Compound; Space group; System; Theory; Remark; Result
the gas-phase reaction WCl5 + cyclo[NHSiH2NHSiH2] → W(cyclo[NSiH2NHSiH2])Cl4 + HCl; -; "second reactant: a molecular model of a silazane ring of two Si; surface modeled: silicon nitride"; PW6B95-D3(BJ)//ωB97X-D3(BJ); "not checked against measurements; a structure keeps a stray imaginary mode; strong spin-orbit coupling is left out"; H(TS) − H(separated reactants) at 298 K on the doublet (S = 1/2) surface -16.7 kJ/mol
amorphous Al2O3 with 7.2 OH per nm²; -; "WCl5 adsorbed on a full inhibitor layer of acetylacetone (enol) (bound by Hacac + OH* → C5H7O2* + H2O; 3.6 per nm²), 1.11 nm² cell"; transition-state theory on rev-vdW-DF2//r2SCAN+rVV10; "not checked against measurements; one patch of a glass that a learned potential made; the slab has a lower form; with estimated vibrations"; "Arrhenius activation energy Ea,des for desorption of the intact molecule, T = 400 °C 0.52 eV; log10 of the rate constant for non-dissociative desorption in s⁻¹ at 250 °C 11.6; log10 of the rate constant for non-dissociative desorption in s⁻¹ at 400 °C 12.8"
thermal ALD of RuAl on Al-terminated RuAl(100) using RuCl4, AlCl3 and H2 in sequence; -; doses: 10 Pa for 2 s then 100 Pa for 10 s then 100 Pa for 10 s, with 5 s purges; a mean-field microkinetic model on RPBE//rev-vdW-DF2 (worse than guessing on published processes); "this model missed its lab check; growth from the precursor alone may be false; unlimited, CVD-like growth from an endless supply of gas, off the film's composition; not yet steady"; "net Al GPC at 200 °C 0.00 atoms/nm²; net Ru GPC at 200 °C 0.38 atoms/nm²"
gaseous Ru(CO)4(N2); -; name: tetracarbonyl(dinitrogen)ruthenium; r2SCAN-D4//ωB97X-D3(BJ); not checked against measurements; "ionisation energy (vertical) 8.51 eV; adiabatic ionization energy 7.69 eV; EA_ad (anion is a loosely bound fragment complex) 1.76 eV; anion vertical detachment energy (anion consists of loosely bound fragments) 3.02 eV"
C_Ru in the first atomic plane of stepped Ru(10-15); -; C shifts off the site during geometry optimization; r2SCAN+rVV10 on rescaled rev-vdW-DF2 geometries; the same calculation in rev-vdW-DF2 missed its lab check on pure metals; "E_sub (C from CH4(g) − 2 H2(g), Ru to Ru(s)) 2.15 eV; segregation energy ΔE_seg referenced to a like site 3.9 Å beneath the surface (negative values favour this site) -2.35 eV"
additional O atom in a-Ta50C25N25; -; one simulation box, in the deepest energy well, surrounded by Ta at 2.06, 2.07, 2.20 and 2.29 Å; r²SCAN; a learned potential made the glass; "O Bader charge -1.30 e; approximate partial atomic volume of oxygen 4.8 Å3; greatest distance moved by a host atom (one of the tantalum atoms) 0.19 Å"
Rh in place of one Ni atom 3.8 Å below the Si-terminated NiSi2(111) surface; -; -; RPBE on rescaled rev-vdW-DF2 geometries; the same calculation in rev-vdW-DF2 missed its lab check on pure metals; Rh_Ni defect formation energy (μ_Rh from solid Rh, μ_Ni from ferromagnetic bulk Ni) -0.65 eV
4H-SiC; P63mc; interstitial N, 4H polytype, charge 0, Cs symmetry; r²SCAN; -; "N–C bond length at the defect 1.378 Å; net integrated spin magnetization 1 μB"
amorphous indium zinc oxide with an atomic In:Zn ratio of 1:3; -; "O atom (bonded to 4 Zn; 2.65 Å from the defect) at an O vacancy holding one H (charge -1; as H on metal; the missing O was bonded to 1 In and 3 Zn; nearest metals Zn at 1.5 Å, Zn at 1.7 Å, Zn at 1.8 Å, Zn at 2.6 Å and Zn at 2.9 Å)"; r²SCAN; "such values missed their lab check; a learned potential made the glass; metals trap two of the electrons, and in HSE06 such forms are almost never as stable as charge +1"; "NQCC C_Q for ¹⁷O 4.06 MHz; EFG asymmetry parameter η 0.41"
Ge–N bond scission by HF(aq) in the Ge(OH)3-NH2 cluster model of an oxidized Ge nitride surface; -; 1 M etchant, 3 more waters treated explicitly, associative channel; r2SCAN-D4/SMD//B3LYP-D4; this method missed its lab check; "G(reactant complex) − G(separated reactants) at 25 °C -10.1 kJ/mol; ΔG‡(TS1) vs. separated reactants (Ge–F formation, 25 °C) -0.8 kJ/mol; ΔG of the adduct intermediate with respect to the separate reactants at 25 °C -48.9 kJ/mol; free energy of the product complex with respect to the isolated reactants at 25 °C -54.4 kJ/mol"
gaseous Te(NCO)2⁻; -; doublet, anion of: bis(isocyanato)tellurium; ωB97X-D3(BJ); -; "net atomic charge of tellurium in the Hirshfeld scheme 0.12 e; Hirshfeld charge on each isocyanato ligand -0.56 e; integrated spin density on the Te atom (Hirshfeld partitioning) 0.85; Hirshfeld spin population on each isocyanato ligand 0.07"
neutral complex [Cu(CH2N5)(OH)(H2O)3] in water; -; "square pyramidal, doublet, ligand bound by 1 ring N; ligand, in any protonation state: 5-aminotetrazolate"; B3LYP-D4/C-PCM with no outer waters; -; maximum harmonic frequency ω_max 3837 cm-1
amorphous carbon-doped silicon oxide (SiCOH) with a methyl/Si molar ratio of one third (represented by Si30C10O55H30); -; one CH4 molecule, at the bottleneck of one simulation cell, centered 1.74 Å from the nearest atom of the unperturbed glass, shortest guest–host contact H···H 2.02 Å; transition-state theory on r2SCAN+rVV10; "not checked against measurements; the glass is a bond-switching model; uncertain by an order of magnitude or more; a real film may be far more permeable"; "decadic logarithm of the gas permeability coefficient in mol·m⁻¹·s⁻¹·Pa⁻¹ for that cell at infinite dilution and 25 °C -16.4; decadic logarithm of the gas permeability coefficient in mol·m⁻¹·s⁻¹·Pa⁻¹ for that cell at infinite dilution and 200 °C -15.5; decadic logarithm of the gas permeability coefficient in mol·m⁻¹·s⁻¹·Pa⁻¹ for that cell at infinite dilution and 400 °C -15.0"
Si on Ru's site in a stack of amorphous SiO2 between Ru(0001) electrodes with 1.1 more O per nm²; -; in the electrode's outer plane at interface 1, at a site bonded to 1 O + 9 Ru, 10.5×10¹³ per cm²; GGA-PBEsol; one site in one model; Bader partial charge of Si 0.35 e
monoclinic HfO2(001) on amorphous SiO2; -; "O atom (bonded to 3 Hf at 2.07 to 2.10 Å; 2.8 Å from the defect's centre; 3.2 Å into the monoclinic HfO2 from the interface) at an O vacancy with added 2 H (charge 0; 1.2 Å into the monoclinic HfO2 from the interface) in a stack"; PBEsol ΔSCF on HSE06 geometries; "atoms' shifts narrowly missed their lab check; one small model of the interface"; "O 1s core-level shift (CLS) referenced to the same atom in the defect-free cell -0.06 eV; initial-state contribution to the O 1s core-level shift relative to the same atom without the defect 0.01 eV; final-state (screening) contribution to the O 1s binding energy shift relative to the same atom in the defect-free structure -0.07 eV"
ordered Hf0.5Zr0.5O2; #7; nitrogen substitutional on oxygen (N_O), polar orthorhombic phase, Hf and Zr in alternate (001) planes, charge +2, spin 1/2, on the O site with 2 Hf and 1 Zr at a mean 2.11 Å, about C1 symmetry, nucleus: Hf with 7 O at 2.07 to 2.28 Å, 3.1 Å from the atom with the most spin; PBEsol on HSE06 geometries; the isotropic part lacks core polarization; "¹⁷⁷Hf isotropic hyperfine parameter a_iso 23.3 MHz; axial hyperfine constant b of hafnium-177 with A∥ = a + 2b 2.97 MHz"
O vacancy in the vicinity of the a-Al2O3/a-ZrO2 interface; -; distance to interface 2 = 3.1 Å, in a-Al2O3, Al coordination number 3, EF − E_VBM(a-ZrO2) = 0, μ from the O2 molecule; HISS; "one site in one model; not checked against measurements"; "ΔHf (q = +1) 2.29 eV; ΔHf (q = 0) 6.62 eV"
a-Al2SiO5; -; reaction Al-O + HF → Al-F + H-O of one molecule with one Al-O bond, for a single typical 1.8 Å bond, target Al 4-fold coordinated by O, leaving O attached to 1 Si and 2 Al at 92° and 138° to the bond; rev-vdW-DF2 on r2SCAN+rVV10 geometries; "barely checked against measurements; a learned potential made the glass; other bonds change too; probably about 0.2 eV too low, to judge by coupled cluster on molecules; the search is unsure in glasses with a metal"; "ETS (vs. free gas + empty glass) 1.29 eV; activation energy Ea from the lowest-energy pre-reaction state at the bond 0.41 eV"
SiH3CH2CHCH2* → CH2CHCH2* + SiH3* on Ni-terminated δ-Ni2Si(100) (lattice parameters b < a < c); -; -; rev-vdW-DF2; not checked against measurements; energy change of the surface reaction, each species adsorbed on its own -0.18 eV
amorphous 1:1:2 indium-gallium-zinc oxide; -; "O atom (bonded to 1 Ga and 3 Zn; 2.86 Å from the defect) at an O vacancy (charge 0; the missing O was bonded to 2 In and 2 Zn; nearest metals Zn at 1.7 Å, In at 2.2 Å, In at 2.6 Å, Zn at 3.0 Å and Ga at 3.1 Å)"; r²SCAN; "such values missed their lab check; a learned potential made the glass"; "NQCC C_Q for ¹⁷O 2.42 MHz; EFG asymmetry parameter η 0.76"
hexagonal GeO2; -; boron substitutional on germanium (B_Ge), charge +1, spin 1, about C1 symmetry, nucleus: O with 1 B at 1.38 Å and 1 Ge at 1.76 Å, 2.38 Å from the atom with the most spin; HSE; a lower, rearranged state exists; "¹⁷O A-tensor eigenvalue of smallest magnitude 0.25 MHz; intermediate-magnitude principal value of the ¹⁷O hyperfine tensor -6.93 MHz; oxygen-17 hyperfine interaction tensor eigenvalue farthest from zero -12.0 MHz; core contribution to the ¹⁷O Fermi contact term 5.58 MHz"
diamond cubic Si; #227; substitutional zinc atom (Zn_Si), charge -1, spin 1/2, about Cs symmetry, nucleus: Si with 4 Si at 2.36 to 2.37 Å, 3.81 Å from the atom with the most spin, mean of 2 alike; PBEsol on HSE06 geometries; the isotropic part lacks core polarization; "²⁹Si isotropic hyperfine coupling constant -13.2 MHz; ²⁹Si anisotropic HFCC A_aniso (A∥ = A_iso + 2A_aniso) -4.13 MHz"
Cu_Si in ScSi(010) (Sc-terminated, site depth 5.4 Å); -; axes c < a < b; RPBE on rescaled rev-vdW-DF2 geometries; "the same calculation in rev-vdW-DF2 missed its lab check on pure metals; run without spin, though it may be magnetic"; ΔE_sub (Cu from Cu(s), Si to Si(s)) 1.13 eV
Pd at the coincidence interface between Cu(111) and bcc Ta(110); -; one impurity atom per 0.78 nm², near-coincidence match of 14:10 surface cells, in-plane rotation 10.2°, misfit accommodated by straining the tantalum 3.1% and -2.7%; GGA-PBEsol; "not checked against measurements; an idealized interface, with no sites tried inside the Ta"; minimum segregation energy over all sites, relative to a substitutional site in bulk Cu (negative if bound) -0.45 eV